First-principles data

## In2Ga2Se3Te, freestanding sheet, +0.75% biaxial strain in its plane
GGA-PBE results
remark: doubtful
VBM depth below vacuum: 5.30 eV

## InAlAsBi (space group No. 25)
GGA-PBEsol results
longest As–X distance (X = first-shell neighbor): 2.671 angstrom

## wurtzite CdTe (space group No. 186)
GGA-PBE results
a: 4.676 angstrom
unit cell dimension c: 7.665 angstrom
density: 5.492 g cm⁻³
⟨dNN⟩: 2.866 angstrom
experimental value: a = 4.57, c = 7.47 Å (hexagonal), density = 5.9 g/cm³ (wurtzite, 300 K)

## SbGa3N2P2 (space group No. 6), at 20 GPa
GGA-PBEsol results
density of states within about 0.2 eV of the Fermi energy: 0.272 states/eV per atom

## YSc2AlN4 (space group P2/m)
PET-OMAD-S (machine-learned potential) results
remark: without LO-TO splitting
highest phonon wavenumber at q = 0 (without LO–TO splitting): 694 cm^-1

## Fe6Co5Ni (space group Pmmm), +1.6% uniaxial strain along [010], other dimensions held
GGA-PBE results
density of states within about 0.4 eV of the Fermi energy: 0.838 states/eV per atom
electron spin polarization in an energy window around EF: -62.49 %
maximum spin magnetic moment on a single atom: 2.827 μB
energy relative to the unstrained structure: 2.323 meV/atom
applied uniaxial stress (σ > 0 for tension): 3.793 GPa

## V4CrN5 (space group No. 87)
LAK results
calculated bandgap: 0.00 eV

## ScMnNi2P2 (space group No. 31)
SevenNet-0 (machine-learned potential) results
remark: without LO-TO splitting
highest phonon wavenumber at q = 0 (without LO–TO splitting): 357 cm^-1